Computed values

## Al1 F3, primary F recoil, α-AlF3, 2 Al neighbours, 176-atom supercell at 0 K, PKA direction ≈3° from [10-10], 49° from the closest bond direction, impact parameter 0.3 Å with the F atom 5.0 Å ahead, single trajectory at E_PKA = 29.7 eV
r2SCAN molecular dynamics results
number of surviving Al vacancies: 0.00
number of surviving F vacancies: 1
number of displaced atoms remaining (interstitial, off-site or antisite): 2
number of atoms relocated to another lattice site of their own species: 2
final PKA displacement: 4.3 Å